Calculated properties

Y2In in P63/mmc, wavelength: 633, thickness: 10; r2SCAN, for the best-conducting or the mean polarisation (remark: above a zero of ε1 at 1.06 eV that is too damped to count); lowest plasmon energy for the most conductive or the average polarisation: 12.90 eV
ordered Cd0.5Zn0.5SiP2 in No. 82; Boltzmann equation in r2SCAN; coherence fraction κC/(κP + κC) at 300 K from r2SCAN BTE calculations: 0.64 %; max/min LTC anisotropy at 300 K (DFT-r2SCAN + BTE): 1.05; smallest eigenvalue of the κL tensor at 300 K (r2SCAN-BTE): 14.79 W m-1 K-1; mean relative phonon linewidth at 300 K (BTE, r2SCAN): 0.74 %; average κL at 300 K (BTE, r2SCAN): 15.33 W m-1 K-1; average lattice thermal conductivity at 300 K for a grain size of 20 nm (r2SCAN): 2.28 W m-1 K-1
ZrAuIn in No. 216; r2SCAN meta-GGA; a-axis lattice thermal conductivity at 300 K (r2SCAN, phonon BTE): 12.79 W m-1 K-1; b-axis lattice thermal conductivity at 300 K from the Boltzmann transport equation with r2SCAN: 12.79 W m-1 K-1; phonon thermal conductivity along the c axis at 300 K from r2SCAN Boltzmann transport calculations: 12.79 W m-1 K-1; thermal-conductivity-weighted median phonon mean free path at 300 K from r2SCAN BTE calculations: 72.9 nm; isotopically pure average lattice thermal conductivity at 300 K (r2SCAN, BTE): 12.90 W m-1 K-1; four-phonon scattering fraction for heat-carrying modes at 300 K from the Boltzmann transport equation with r2SCAN: 5.6 %
MgMn2(PO4)2 in No. 2; HSE06 hybrid DFT (remark: without scattering by spins); κL along a at 300 K (HSE06, BTE): 3.86 W m-1 K-1; phononic thermal conductivity κph parallel to the crystallographic b axis at 300 K from the BTE at the HSE06 level: 3.98 W m-1 K-1; κL,c (300 K, BTE, HSE06): 3.22 W m-1 K-1; HSE06-BTE average κ_lat at 300 K with no isotope scattering: 3.78 W m-1 K-1; κL along the highest-κL direction (BTE, HSE06, 300 K): 4.71 W m-1 K-1